First-principles data

Crystal & Space group & System & Method & Remark & Result \\
\hline
Nb2Ir9Rh & P4/mmm & Co-for-Rh substitution (Co(Rh)), substituted fraction x = 1/4 & DFT-PBEsol & - & average DOS within approximately ±0.4 eV of the Fermi level 0.788 states/eV per atom; spin polarisation of the electronic states near the Fermi level -3.17 % \\
Ba2UCuO6 & I4/m & - & DFT-PBEsol & - & max. atomic spin moment m_s 0.554 Bohr magnetons \\
CaPd2Ag4 & I4/mmm & - & optPBE-vdW & - & average DOS within approximately ±0.4 eV of the Fermi level 0.346 states/eV per atom \\
(010)-oriented MnSbSe2Br surface & Pnma & 7.9 Å slab & HISS & not the ground state & calculated band-gap energy 2.64 eV \\
NaLuSe2 & R-3m & (11-20) surface, 4.0 Å film & DFT-r2SCAN & - & calculated E_g^dir 3.088 eV \\
Zr3GeO8 & I-42m & neutral Ge-on-Zr antisite defect (Ge(Zr)) (4-fold site), supercell size: 24 atoms, reference: pure elements & AM05 & doubtful: it includes the strain energy of another functional's geometry & energy of formation 5.72 eV \\
Sn3GeSSe7 & Cm & Te-for-Se substitution (Te(Se)) (site 6 of 7), substituted fraction x = 1/21 & r²SCAN+D3(BJ)-ATM & - & calculated largest E_g near the Fermi energy 0.486 eV; calculated energy gap between occupied and unoccupied states 0.486 eV \\
Ti2PtPdGe2 & Pm & neutral Ge-site vacancy (V(Ge)) (site 7 of 8), supercell size: 48 atoms, reference: pure elements & DFT-PBEsol & - & energy of formation 4.16 eV \\